[PBEsol on HSE06 geometries] o-HfO2 (Pca21), (Zr_Hf + Va_O) complex, charge -1, spin 1/2, on the O site with 4 Hf at a mean 2.18 Å, about C1 symmetry, nucleus: Hf with 6 O at 2.04 to 2.22 Å, 3.36 Å from the atom with the most spin (remark: hardly checked against measurements for such a metal; the electron may be partly the host's own; the orbital term is left out, and may be large; the isotropic part lacks core polarization): Hf-177 isotropic HFCC = 46.7 MHz, ¹⁷⁷Hf dipolar HFC A_dip (A∥ = A_iso + 2A_dip) = 4.63 MHz